Simulation summary

methylated amorphous SiO2 (a model of SiOCH), with 2.8 Si-CH3 and 1.4 OH per nm², reaction [C4H11O3Si]* + Ru(tmm)(CO)3 → [C4H11O3Si]Ru(tmm)(CO)2* + CO (Ru(tmm)(CO)3 = tricarbonyl(trimethylenemethane)ruthenium) at a full inhibitor layer of butyltrihydroxysilane (bound by Si(nBu)(OH)3 → SiC4H11O3* + H*; 2.8 per nm²), less one molecule per cell,, 1.45 nm² cell, gas at 10 Pa | transition-state theory on ωB97M-V//r²SCAN+rVV10 (remark: not checked against measurements; an unconfirmed saddle; one patch of a glass that a learned potential made; the slab may have a lower form; with estimated vibrations) | log10 of the net rate per site in s⁻¹, ignoring competing reactions (150 °C): -14.3 | log10 of the net rate per site in s⁻¹, ignoring competing reactions (250 °C): -11.7 | log10 of the net rate per site in s⁻¹, ignoring competing reactions (350 °C): -9.9
Ru(0001) (clean surface), reaction Ti(NMe2)4 → C8H23N4Ti* + H* (by C-H scission; Ti(NMe2)4 = tetrakis(dimethylamido)titanium) at a full inhibitor layer of butanethiol (bound by BuSH → C4H9S* + ½ H2; 5.7 per nm²), 1.57 nm² surface unit cell, gas-phase pressure of 10 Pa | transition-state theory on rev-vdW-DF2//r²SCAN+rVV10 (remark: not checked against measurements; a surface atom is drawn up, over an unknown barrier; from a constrained structure, not a true saddle; the final products' energy is unknown; with estimated vibrations) | log10 of the net rate per site in s⁻¹, ignoring competing reactions (150 °C): -63.3 | log10 of the net rate per site in s⁻¹, ignoring competing reactions (250 °C): -52.5 | log10 of the net rate per site in s⁻¹, ignoring competing reactions (350 °C): -45.1